First-principles data

When rutile TiO2 with 2 In for Ti and 1 O vacancy in 16 formula units (lowest arrangement found, stress-free, space group P1, the ideal rutile cell's axes a ≤ b, single domain at 0 K and fixed strain) is calculated with DFT-LDA (remark: the same calculation in r2SCAN+rVV10 missed its lab check; the rutile cell can't hold a distortion that may lower it; undoped rutile TiO2 comes out much too soft), the ⟨εs⟩ is 90.6, the static dielectric constant along a is 57.5, the static permittivity in the b direction is 57.4 and the static permittivity parallel to the c axis is 157.